Simulation summary

GGA-PBEsol gives O incorporated on the P sublattice in zinc blende indium(III) phosphide (charge -1) (remark: from a small supercell, whose images affect the defect strongly) a distance between O and its 4 nearest In neighbours of 2.28 Å and a spring constant along the O–In axis for each of the 4 nearest In atoms of 3.7 eV/Å².